The F_i defect in Bi1 Sb1 Te3 (P2/m) (an ordered alloy) was studied in r2SCAN+rVV10, where its nearest-neighbour F–Sb distance, charge state +1 equals 2.08 Å.